OH-terminated α-cristobalite SiO₂(101), 4.9 single SiOH/nm², reaction O-Zr(NEtMe)3* + O3 → O-Zr(NEtMe)2(NMeCHMe-OOOH)* (oxidant's insertion; following O-H* + Zr(NEtMe)4 → O-Zr(NEtMe)3* + HNEtMe; the grafted Zr is bonded to one O and one OH of the surface), 1.63 nm² cell; RPBE//r²SCAN+rVV10 (remark: not checked against measurements; a higher saddle may lie on the way; a spin crossing wasn't calculated; an electron probably moves on adsorption; its electronic state is in doubt; one determinant describes ozone poorly; the surface has already gained unpaired spins); E_a, largest rise from a local minimum to a saddle point: 0.22 eV